1. thermal ALD of Ru on Ru(10-15) from Ru(Me-amd)2(CO)2, then O3, doses: 10 Pa for 2 s then 100 Pa for 10 s, with 5 s purges, Me-amd: N,N'-dimethylacetamidinate: a mean-field microkinetic model on RPBE//rev-vdW-DF2 (worse than guessing on published processes) (remark: this model missed its lab check; every site acts as a step edge in the model; the precursor already loosens a ligand as it lands; the model has no sink for the precursor's carbon, so any that stays limits growth; no sign that the precursor is stable; saturation is unsure, as dense layers rebuild the surface) highest temperature of the ALD window (scanned from 50 to 400 °C) 225 °C